Simulation summary

[r²SCAN + harmonic transition-state theory] O₂Si-back-bonded Si dangling bond near the SiO2/Si(111) interface, 1.4 Å into the amorphous SiO2 from interface 1, total charge +1, reaction: Si-H + H on an anion → bare Si + H2 (remark: one path at one site in one model; only H's modes are counted; no tunnelling; the same calculation in HSE06 missed its lab check): kinetic isotope effect on the reverse rate, hydrogen over deuterium (at 125 °C) = 2.4, kinetic isotope effect on the reverse rate, hydrogen over deuterium (at 400 °C) = 2.1